DFT results

ScAu5 (P-62m), (10-10) surface, 4.3 Å film; SG4 (remark: doubtful); density of states within about 0.2 eV of the Fermi energy: 0.606 states/eV per atom
LaNi2O4 (No. 15), substitutional yttrium on the lanthanum site, sublattice concentration 1/4; r2SCAN; ΔE_sub: -0.51 eV
L12 TiIr3 (No. 221), substitutional manganese on the iridium site, sublattice concentration 1/24; HSE06; density of states within about 0.4 eV of the Fermi energy: 0.501 states/eV per atom; spin polarisation near the Fermi level: -0.75 %; net spin magnetic moment per cell: 3.308 Bohr magnetons; largest single-site spin moment (m_max): 3.994 Bohr magnetons
Co4PdNi(010) surface (No. 38), film 3.8 angstroms in thickness; HSE06 (remark: doubtful: it includes the strain energy of another functional's geometry); surface formation energy: 1.42 J/m²
Zn2CuAg (No. 74); PBEsol; B_0: 121 GPa
Cu8Al(110) surface (No. 139), film 10.8 angstroms in thickness; r2SCAN+D3(BJ)-ATM; surface formation energy: 2.05 J/m²
L10 titanium aluminide, substitutional zirconium on the titanium site, sublattice concentration 1/16; HSE06; ΔE_sub: 0.09 eV
TaRuFeAl (F-43m), (110) surface, 8.5 Å film; PET-OMat-S+D3(BJ) (machine-learned potential); surface formation energy: 3.31 J/m²
MgGa3 (No. 139), neutral missing magnesium atom, 36-atom supercell; r2SCAN; density of states within about 0.4 eV of the Fermi energy: 0.362 states/eV per atom
AgCuHgSiS4 (I-4); PET-MAD-S 1.6 (machine-learned potential); B_0: 67 GPa
ZrNi2Si2 (No. 139), substitutional cobalt on the silicon site, sublattice concentration 1/10; r2SCAN; density of states within about 0.4 eV of the Fermi energy: 0.637 states/eV per atom
CsRbTe3 (Cc), neutral Cs-on-Rb antisite, 30-atom cell, from the pure elements; PBEsol; formation energy: -0.11 eV
BaSrSn2F12 (No. 166); mBEEF (remark: doubtful); direction-averaged hole mass m_h (harmonic mean): 3.461 m_0
L12 TiPt3, substitutional copper on the titanium site, sublattice concentration 1/8; optB88-vdW (remark: doubtful: it includes the strain energy of another functional's geometry); ΔE_sub: 1.98 eV
NbMoSSe3 (Pmm2), neutral Nb vacancy (next to 6 Se), 24-atom cell; r2SCAN (remark: doubtful: the cell, or its vacuum, may be too small for this result); density of states within about 0.4 eV of the Fermi energy: 0.376 states/eV per atom
RuPtNiAl3 (P4mm), (110) surface, 8.6 Å film; HSE06; calculated bandgap energy: 0.00 eV
PbFCl-type bismuth oxybromide, neutral missing bismuth atom, 24-atom supercell; r2SCAN+D3(BJ); calculated maximum bandgap in the neighbourhood of the Fermi energy: 2.769 eV; calculated highest occupied to lowest unoccupied eigenvalue gap: 0.000 eV; vs expt.: undoped BiOBr (P4/nmm): band gap 2.7 eV
Ag2CuSnSe4 (I-42m), (100) surface, 5.7 Å film; r2SCAN; density of states within about 0.2 eV of the Fermi energy: 0.484 states/eV per atom
In2MnHf2S6 (No. 12); r2SCAN; formation energy: -1.29 eV per atom
FrK2H3 (P-3m1), (11-20) surface, 4.1 Å film; HSE06; calculated bandgap energy: 3.24 eV
Fe4Pt4Ni(100) surface (No. 139), film 16.1 angstroms in thickness; PBEsol; magnetization M: 1.51 μB per atom
Pb3SrO4 (Cmmm); LDA; average volume per atom: 16.7 Å^3/atom
kotulskite (palladium monotelluride); rev-vdW-DF2 (remark: doubtful); density of states within about 0.4 eV of the Fermi energy: 0.455 states/eV per atom
Cs2NbCl4Br2 (No. 139); PET-OMat-S (machine-learned potential); G_H: 3.03 GPa; Hill-averaged Young's modulus: 8.10 GPa; elastic constant C11: 15.59 GPa; elastic constant C12: 4.62 GPa; elastic constant C13: 5.89 GPa; elastic constant C33: 11.06 GPa
Mg6S5Se (No. 146); SOGGA11-X; calculated bandgap energy: 6.24 eV
Ir2B3 (No. 194); vdW-DF3-opt1; density of states within about 0.4 eV of the Fermi energy: 0.242 states/eV per atom
Fe2O3 (R-3c); N12; density of states within about 0.4 eV of the Fermi energy: 0.776 states/eV per atom; spin polarisation near the Fermi level: -88.52 %; largest single-site spin moment (m_max): 0.909 Bohr magnetons; vs expt.: ordered moment 4.9 μB (α, for Fe, 4.2 K)
Rh3Cu7 (C2/m); PBEsol; density of states within about 0.2 eV of the Fermi energy: 0.951 states/eV per atom
YClBr2 (C2/m); HISS; calculated bandgap energy: 5.62 eV
CsFeF4 (No. 57), substitutional cobalt on the iron site, 25% Co-doped; HSE06 (remark: not the ground state); calculated highest occupied to lowest unoccupied eigenvalue gap: 3.346 eV; net spin magnetic moment per cell: 19 Bohr magnetons; largest single-site spin moment (m_max): 4.246 Bohr magnetons
MgPd5Ag4(101) surface (No. 123), film 6.2 angstroms in thickness; HISS (remark: doubtful: it includes the strain energy of another functional's geometry); surface formation energy: 1.30 J/m²
RbK3Na2As2 (P3m1), neutral Na-on-K antisite (next to 4 As, 3 K, 3 Na and 1 Rb), 32-atom cell; r2SCAN; average outward movement of the atoms coordinating the defect site: -0.059 Å; maximum host-atom displacement Δr_max: 0.103 Å